DFT results

Compound & Case & Functional & Remark & log10(kf/s⁻¹) at 200 °C & log10(kf/s⁻¹) at 300 °C & log10(kf/s⁻¹) at 400 °C & log10 of the backward rate constant in site⁻¹ s⁻¹ at 300 °C and unit coverages \\
\hline
splitting of surface-bound AlH(acac) into AlH* and acac* at Cu(111) & acac: acetylacetonate & harmonic transition-state theory on optB88-vdW//rev-vdW-DF2 & the same calculation in rev-vdW-DF2 missed its lab check on barriers & -8.2 & -4.4 & -1.7 & 12.2 \\